## P21/c monoclinic HfO2 with 12.5% La and 6.25% Si cation-site substitution and 3.12% compensating O-site vacancies, zero external stress, random alloy modelled by one Hf26La4Si2O62 SQS
PBEsol results
remark: not checked against measurements; a more distorted form of the stress-free monoclinic phase is lower
short lattice constant of the pseudocubic cell: 5.178 Å
intermediate pseudocubic lattice parameter: 5.188 Å
longest pseudocubic lattice constant: 5.348 Å

## Ca-substituted polar orthorhombic HfO2 with Ca on 6.25% of cation sites and 3.12% of the O sites vacant to compensate it, film constrained in plane to the (111) net of the polar phase, biaxially strained by 0%, own lowest-energy orientation, alloy modeled by one Hf30Ca2O62 SQS
r²SCAN results
remark: not checked against measurements
short lattice constant of the pseudocubic cell: 5.036 Å
intermediate pseudocubic lattice parameter: 5.104 Å
longest pseudocubic lattice constant: 5.253 Å

## tetragonal (P42/nmc) ZrO2 with Sr on 3.12% of the cation sites, compensating vacancies on 1.56% of the O sites and uncompensated vacancies on 3.12% of the O sites, stress-free, one quasi-random Zr31SrO61 cell
PBEsol results
remark: not checked against measurements; the tetragonal cell is distorted, and is tetragonal only on average; the atoms moved further after the cell was relaxed, which leaves some stress
short lattice constant of the pseudocubic cell: 5.085 Å
intermediate pseudocubic lattice parameter: 5.090 Å
longest pseudocubic lattice constant: 5.163 Å

## antipolar Pbca-ZrO2 with 3.12% of the host cations replaced by zinc and 1.56% of the oxygen sites left vacant to compensate, film constrained in plane to the (001) net of the polar phase, biaxially strained by -2%, own lowest-energy orientation, alloy modeled by one Zr31ZnO63 SQS
PBEsol results
remark: not checked against measurements
short lattice constant of the pseudocubic cell: 4.948 Å
intermediate pseudocubic lattice parameter: 5.146 Å
longest pseudocubic lattice constant: 5.250 Å

## antipolar Pbca-ZrO2 with 6.25% of the host cations replaced by indium and 1.56% of the oxygen sites left vacant to compensate, film constrained in plane to the (001) net of the polar phase, biaxially strained by +2%, own lowest-energy orientation, alloy modeled by one Zr30In2O63 SQS
r2SCAN+rVV10 results
remark: not checked against measurements
short lattice constant of the pseudocubic cell: 4.961 Å
intermediate pseudocubic lattice parameter: 5.170 Å
longest pseudocubic lattice constant: 5.375 Å

## antipolar Pbca-HfO2 with 6.25% of the host cations replaced by strontium and 3.12% of the oxygen sites left vacant to compensate, film constrained in plane to the (001) net of the polar phase, biaxially strained by 0%, own lowest-energy orientation, alloy modeled by one Hf30Sr2O62 SQS
r²SCAN results
remark: not checked against measurements
short lattice constant of the pseudocubic cell: 5.036 Å
intermediate pseudocubic lattice parameter: 5.127 Å
longest pseudocubic lattice constant: 5.274 Å

## antipolar Pbca-Hf0.5Zr0.5O2 with 6.25% of the host cations replaced by holmium and 1.56% of the oxygen sites left vacant to compensate, zero external stress, random alloy modelled by one Hf15Zr15Ho2O63 SQS
r²SCAN results
remark: not checked against measurements
short lattice constant of the pseudocubic cell: 5.043 Å
intermediate pseudocubic lattice parameter: 5.108 Å
longest pseudocubic lattice constant: 5.263 Å

## P21/c Hf0.5Zr0.5O2 with 3.12% of the cations replaced by Ba and 3.12% by W, zero external stress, random alloy modelled by one Hf15Zr15BaWO64 SQS
r²SCAN results
remark: not checked against measurements
short lattice constant of the pseudocubic cell: 5.158 Å
intermediate pseudocubic lattice parameter: 5.225 Å
longest pseudocubic lattice constant: 5.310 Å

## Ho-doped, O-deficient tetragonal Hf0.5Zr0.5O2 (P42/nmc) with Ho on 12.5% of cation sites and compensating vacancies on 3.12% of O sites, zero external stress, random alloy modelled by one Hf14Zr14Ho4O62 SQS
LDA results
remark: not checked against measurements
short lattice constant of the pseudocubic cell: 5.056 Å
intermediate pseudocubic lattice parameter: 5.060 Å
longest pseudocubic lattice constant: 5.083 Å

## monoclinic Hf0.5Zr0.5O2 (P21/c) with Sr on 3.12% of its metal sites, 1.56% of its O sites vacant as charge compensation and an extra 1.56% vacant without it, zero external stress, random alloy modelled by one Zr16Hf15SrO62 SQS
PBEsol results
remark: not checked against measurements
short lattice constant of the pseudocubic cell: 5.116 Å
intermediate pseudocubic lattice parameter: 5.206 Å
longest pseudocubic lattice constant: 5.282 Å

## Al-doped, O-deficient tetragonal ZrO2 (P42/nmc) with Al on 12.5% of cation sites and compensating vacancies on 3.12% of O sites, film constrained in plane to the (111) net of the polar phase, biaxially strained by +2%, own lowest-energy orientation, alloy modeled by one Zr28Al4O62 SQS
r²SCAN results
remark: not checked against measurements; the tetragonal cell is distorted, and is tetragonal only on average
short lattice constant of the pseudocubic cell: 5.095 Å
intermediate pseudocubic lattice parameter: 5.113 Å
longest pseudocubic lattice constant: 5.251 Å

## antipolar orthorhombic (Pbca) Hf0.5Zr0.5O2 with Se on 1.56% of the anion sites, zero external stress, random alloy modelled by one Hf16Zr16O63Se SQS
r2SCAN+rVV10 results
remark: not checked against measurements
short lattice constant of the pseudocubic cell: 5.038 Å
intermediate pseudocubic lattice parameter: 5.079 Å
longest pseudocubic lattice constant: 5.262 Å